DFT results

r²SCAN predicts that orthorhombic CuNaSe3Zr (space group Pnma) has a total magnetic moment per atom of 0.00 μB/atom.

r2SCAN+rVV10 gives Lu2SnTe4 (space group Fd-3m) a total magnetic moment per atom of 0.00 μB/atom.

r²SCAN predicts that ε-Au3In has a total magnetic moment per atom of 0.00 μB/atom.

r2SCANh predicts that trigonal Ba2Nb2O9Sr2 (space group P-3) has a total magnetic moment per atom of 0.00 μB/atom.

r2SCAN+rVV10 predicts that tetragonal KNaSe (space group P4/nmm) has a total magnetic moment per atom of 0.00 μB/atom.

r²SCAN predicts that tetragonal Ca2H5Ir (space group P4/nmm) has a total magnetic moment per atom of 0.00 μB/atom.

HSE06 gives LiMn2FeO4 (space group Pmn21) a total magnetic moment per atom of 0.62 μB/atom.

r²SCAN gives hexagonal strontium sulfate (space group P6222) a total magnetic moment per atom of 0.00 μB/atom.

r²SCAN gives orthorhombic LuAP (space group Cmcm) a total magnetic moment per atom of 0.00 μB/atom.

r²SCAN predicts that tetragonal FeIr2Mn3 (space group I41md) has a total magnetic moment per atom of 0.00 μB/atom.

r²SCAN predicts that orthorhombic NaP2S6V (space group Fdd2) has a total magnetic moment per atom of 0.20 μB/atom.

r2SCAN+rVV10 gives tetragonal Ba2HfS4 (space group I4/mmm) a total magnetic moment per atom of 0.00 μB/atom.

PBE predicts that orthorhombic Al2BeCdZr2 (space group Cmcm) has a total magnetic moment per atom of 0.00 μB/atom.

LDA gives hexagonal lithium borocarbide (space group P-6m2) a total magnetic moment per atom of 0.00 μB/atom.

r²SCAN predicts that monoclinic Cu3In3Mn2Te8 (space group C2) has a total magnetic moment per atom of 0.00 μB/atom.

r2SCAN+U predicts that BeFe(BF4)F3 (space group P1) (remark: the magnetic order is undecided) has a total magnetic moment per atom of 0.40 μB/atom.

r2SCAN+U predicts that orthorhombic CuNi3O4 (space group Cmmm) (remark: the magnetic order is undecided) has a total magnetic moment per atom of 0.00 μB/atom.

r²SCAN predicts that trigonal CaF6LiY (space group P-3) has a total magnetic moment per atom of 0.00 μB/atom.

r²SCAN predicts that Hf2Zr3Si5 (space group Cmcm) has a total magnetic moment per atom of 0.00 μB/atom.

r²SCAN gives monoclinic Cs4Ir2Na4O9 (space group C2/m) a total magnetic moment per atom of 0.00 μB/atom.

r²SCAN gives monoclinic Ba3Fe3O7 (space group C2/c) a total magnetic moment per atom of 0.00 μB/atom.

r2SCAN+U gives rhombohedral CrFe2O6Zn (space group R3) a total magnetic moment per atom of 0.80 μB/atom.

r2SCAN+rVV10 predicts that tetragonal CsMnSb2 (space group I4/mmm) has a total magnetic moment per atom of 0.00 μB/atom.

r2SCAN+rVV10 predicts that orthorhombic Ba2BeP2 (space group Pmmn) has a total magnetic moment per atom of 0.00 μB/atom.